Computed values

| Formula | Symmetry | Method | Formation energy [eV atom⁻¹] |
|---|---|---|---|
| sodium strontium phosphide (NaSrP) | Pnma, No. 62 | r²SCAN | -0.98 |
| K₃LuSi₂O₇ | P6₃/mmc, No. 194 | r²SCAN | -2.94 |
| sodium mercury phosphide (Na₄HgP₂) | R3̄m, No. 166 | optB86b-vdW | -0.37 |
| silver zinc fluoride (AgZnF₃) | R3̄c, No. 167 | HSE06 | -1.94 |
| CuGe₂N₃ | Cmc2₁, No. 36 | HSE06 | 0.02 |
| thallium barium lead oxide (TlBa₂PbO₆) | Fm3̄m, No. 225 | PBEsol | -1.55 |
| Li-Sr-Bi compound LiSrBi | P6₃/mmc, No. 194 | r2SCAN+rVV10 | -1.00 |
| Pr-Pd-Bi compound PrPd₂Bi | Fm3̄m, No. 225 | r²SCAN | -0.73 |
| zinc-blende GeC | F4̄3m, No. 216 | r²SCAN | 0.37 |
| lanthanum palladium arsenide (La₂PdAs₂) | P6₃/mmc, No. 194 | r2SCAN+rVV10 | -1.57 |
| Li2ZnGeO4 | Pmn21 | r²SCAN | -2.04 |
| TlAsO₃ | P3̄1m, No. 162 | HSE06 | -1.16 |